Simulation summary

1. a-HfO2 with an areal fluorine density of 6.7×10¹⁴ cm⁻², ligand transfer F* + Si(CH3)4 → CH3* + SiF(CH3)3, which hands CH3 to a top Hf atom (originally bonded to 5 F and 1 O), 1.19 nm² slab cell: r2SCAN+rVV10 (remark: one patch of a glass that a learned potential made; the surface is metastable, as it has a lower form) Bader charge on the reacting Hf atom in the transition state 2.78 e, Bader charge on the reacting F atom in the transition state -0.84 e, Bader charge on the reacting Si atom in the transition state 2.93 e, Bader charge on the reacting C atom in the transition state -0.61 e